Simulation summary

We ran BEEF-vdW on ScV2Al20 (Fd-3m) and found that its formation energy per atom is -0.17 eV/atom. When Hf<sub>2</sub>Al (I4/mcm) is calculated with r2SCAN, the formation energy per atom is -0.31 eV/atom. We ran r2SCAN on Ru<sub>2</sub>Ga<sub>2</sub>Al (I4/mmm) and found that its formation energy per atom is -0.49 eV/atom. We ran PBE on PdCu<sub>7</sub> (Fm-3m) and found that its formation energy per atom is -0.05 eV/atom. When LuZr2Te6 (P-31m) is calculated with PBE, the formation energy per atom is -0.93 eV/atom. When CsCl-type LaAg (Pm-3m) is calculated with r2SCAN, the formation energy per atom is -0.26 eV/atom. We ran PBE on YNbN<sub>2</sub> (Cm) and found that its formation energy per atom is -1.37 eV/atom. We ran r2SCAN on SrMg2Sb2 (P-3m1) and found that its formation energy per atom is -0.94 eV/atom.